compound	symmetry	system	functional	remark	¹⁷⁷Hf isotropic hyperfine parameter a_iso [MHz]	axial part (A∥ − A_iso)/2 of the ¹⁷⁷Hf hyperfine tensor [MHz]
monoclinic HfO₂	P2₁/c	C dopant on an O site complexed with a Lu dopant on a Hf site (C_O–Lu_Hf), charge 0, spin 1/2, on the O site with 3 Hf at a mean 2.08 Å, about C1 symmetry, nucleus: Hf with 6 O at 2.07 to 2.27 Å and 1 C at 2.22 Å, 2.22 Å from the atom with the most spin	r2SCAN on HSE06 geometries	the isotropic part lacks core polarization	-25.6	1.13